Simulation summary

compound	case	method	remark	H 1s contribution to the orbital occupied by the extra electron at the optimized anion geometry [%]	As 4p contribution to the orbital occupied by the extra electron at the optimized anion geometry [%]	Ga 4p contribution to the orbital occupied by the extra electron at the optimized anion geometry [%]	C 2p contribution to the orbital occupied by the extra electron at the optimized anion geometry [%]	fraction of the relaxed anion's excess-electron orbital outside the occupied free-atom shells [%]	√⟨r²⟩ of the excess-electron orbital at the anion's equilibrium structure [Å]
gaseous GaMe3(AsH3)	name: (arsine)trimethylgallium	ωB97M-V//ωB97X-D3(BJ)	the ion is at best metastable	40	25	12	5	11	2.5